First-principles data

Calculations on gaseous B(SMe)3 with PBE0-D3(BJ) yield a r(B-S) between the central atom and the ligand of 1.798 Å, an IAO partial charge of the central B atom of -0.22 e and a QTAIM charge on the central B of 1.71 e.